- surface reaction COH_ads → CO_ads + H_ads on TiN(100), N/Ti termination: RPBE//rev-vdW-DF2 (remark: not checked against measurements) reaction energy (each species adsorbed separately) -1.05 eV
- Ir(111) slab with a p(2×2) array of O adatoms in threefold fcc positions (¼ monolayer), surface Ir atom (bonded to 9 Ir, and to C of the adsorbate; 1.1 Å below the adsorbate-free surface's top heavy atom) beside intact adsorbed (1,3-cyclohexadiene)(methylcyclopentadienyl)iridium, adsorption density 0.98 nm⁻²: r²SCAN on r²SCAN+rVV10 geometries Bader charge of Ir (ground state) 0.07 e, Bader charge of Ir (with the core hole, counting its charge) -0.10 e
- In on As's site near the interface of Al2O3 on In-terminated InAs(001), 5.1 Å into the InAs from interface 1, the upper cation-terminated (001) face of InAs against Al2O3, at a site bonded to 4 In, Fermi level at the VBM of InAs, against tetragonal In and grey As: HISS (remark: one site in one model; a hybrid's energy for a metal is a doubtful reference; not checked against measurements) formation energy (charge -1) 3.16 eV, formation energy (charge -2) 4.20 eV
- Si substituting for Ni at the coincidence interface of NiAl(110) with bcc Ta(110), substituting on the most compressed Ni site, one solute atom per 0.70 nm², matched at 2:3 surface cells, rotated by 0°, Ta strained by 0.1% and 0.1%: DFT-r2SCAN (remark: not checked against measurements; an idealized interface, with no sites tried inside the Ta; a lower, rearranged form isn't counted) segregation energy from a substitutional site in bulk NiAl (negative if bound) 0.04 eV
- Cu interstitial in a-Y2Si2O7, +1 charge state, average over supercells: r²SCAN+rVV10 on r²SCAN geometries (remark: not checked against measurements; a learned potential made the glass) barrier to migrate 10 Å from its lowest site 1.54 eV
- bare (111) face of copper, reaction [C2H5S]* + Hf(NMe2)4 → NMe2* + [C2H5S]Hf(NMe2)3 (Hf(NMe2)4 = tetrakis(dimethylamido)hafnium) at a full inhibitor layer of ethanethiol (bound by EtSH → C2H5S* + ½ H2; 6.1 per nm²), less one molecule per cell,, A = 1.48 nm² per cell: r²SCAN+rVV10 (remark: not checked against measurements; from a constrained structure, not a true saddle) transition-state energy (relative to the separated reactants) 1.05 eV, activation barrier (from the adsorbed state) 1.83 eV
- Cl loss from MoCl(CO)5⁺ to give Mo(CO)5⁺ in the gas phase: ωB97M-V//ωB97X-D3(BJ) (remark: not checked against measurements; far from the other functionals) dissociation energy at 0 K 3.02 eV
- an adlayer of Cp on Si-terminated TiSi(210) (axes b < c < a), 1.95 nm² cell: optB88-vdW//rev-vdW-DF2 (remark: not checked against measurements; a forced packing, past saturation) mean formation energy per adsorbate (4.6 per nm², against CH4(g) and H2(g)) 5.59 eV
- bare (0001) face of ruthenium, reaction [CH3S]* + Hf(NMe2)4 → NMe2* + [CH3S]Hf(NMe2)3 (Hf(NMe2)4 = tetrakis(dimethylamido)hafnium) at a full inhibitor layer of methanethiol (bound by MeSH → CH3S* + ½ H2; 6.3 per nm²), A = 1.57 nm² per cell: r²SCAN+rVV10 (remark: not checked against measurements) transition-state energy (relative to the separated reactants) 1.43 eV, activation barrier (from the adsorbed state) 2.16 eV, reaction energy (from the separated reactants to the adsorbed products) 1.16 eV, reaction energy (from the separated reactants to the separated products) 2.12 eV
- α-cristobalite SiO2 (101) with silanol number α_OH = 4.9 nm⁻² (single silanols), C atom (bonded to H, 2 C and Mg; one of 8 alike) of intact adsorbed Mg(EtCp)2, adsorption density 0.61 nm⁻²: r²SCAN+rVV10 bond length C-H 1.08 Å, bond length C-C 1.41 Å, bond length C-Mg 2.48 Å, height above the adsorbate-free surface's top heavy atom 3.4 Å
- hydroxylated α-Al2O3(0001) (15.3 bridging OH/nm²), P atom (in F4P; bonded to 4 F, and to O of the surface) of reacted PF5 (split into F4HOP (with OH from the slab, with no bond to the surface) and F (on Al)), adsorption density 0.73 nm⁻²: r²SCAN+rVV10 (remark: other products may be lower) shortest bond length P-F 1.55 Å, longest bond length P-F 1.64 Å, bond length P-O (to the surface) 1.54 Å, height above the adsorbate-free surface's top heavy atom 3.1 Å
- otherwise clean Si(001)-2×1 with one Ge atom substituted at the nearest equivalent top-layer site that is not bonded to the site, reaction H* + H* → H2(g) (recombinative desorption) at neighbouring atoms of two dimers in one row (Si-H and Si-H), A = 2.36 nm² per surface cell: r²SCAN+rVV10 (remark: a bare dimer is flat rather than buckled in some state) H-H distance at the transition state (a bond that the reaction forms) 0.82 Å, Si-H distance at the transition state (a bond that the reaction breaks, shorter of two) 2.20 Å, Si-H distance at the transition state (a bond that the reaction breaks, longer of two) 2.21 Å, lower bound on the transition state's imaginary frequency 288 cm-1
- amorphous In-Ga-Zn-O (In:Ga:Zn = 4:2:3), O atom (bonded to 4 In at 2.16 to 2.39 Å), undefected host, quenched structure no. 6: DFT-r2SCAN (remark: such values missed their lab check; a learned potential made the glass) quadrupole coupling C_Q of ¹⁷O 2.19 MHz, field-gradient asymmetry η 0.30
- unfunctionalized (0001) face of hexagonal La2O3, surface O atom (bonded to 3 La, and to Si of the adsorbate; 0.5 Å above the adsorbate-free surface's top heavy atom) beside the adsorbed product of the step SiMe3(NMe2) → SiMe3* + NMe2*, adsorption density 0.83 nm⁻²: r²SCAN ΔSCF on r²SCAN+rVV10 geometries (remark: its lab check passed, but had no case like this; the product may have lower forms; a little less sure, as it converged slowly) core-level O 1s binding energy (from the vacuum level of the adsorbate-free surface, calibrated to one measured line) 535.17 eV
- molybdenum monocarbide (P-6m2), interstitial cobalt diffusion: optB86b-vdW on r²SCAN geometries (remark: not checked against measurements) migration barrier (within the (001) plane) 2.01 eV, upper bound on the migration barrier (in all three dimensions) 4.16 eV, solution energy at the highest saddle (against bulk Co) 7.09 eV
- amorphous InGaZnO4 quenched at 270 K/ps, O atom (bonded to 2 Ga and 1 Zn; 2.41 Å from the defect) at interstitial H (charge +1; as a hydroxyl; nearest metals Ga at 2.6 Å, Zn at 2.7 Å, In at 2.7 Å, In at 3.0 Å and In at 3.0 Å): DFT-r2SCAN (remark: such values missed their lab check; a learned potential made the glass; includes a lasting rearrangement of the glass) quadrupole coupling C_Q of ¹⁷O 5.03 MHz, field-gradient asymmetry η 0.33